Calculated properties

* an SnS-type monolayer of PbGeSSe (Ge and S above, Pb and Se below), relaxed from a polar start: r2SCAN+rVV10 (remark: not checked against measurements; another form is lower than the polar one) Z<sub>eff</sub> per metal atom over its polar displacement 4.1 e
* 2D SnSiS<sub>2</sub> (SnS prototype), top Si+S, bottom Sn+S, geometry optimization started from a polar phase: DFT-LDA (remark: not checked against measurements; another form is lower than the polar one) Z<sub>eff</sub> per metal atom over its polar displacement 4.5 e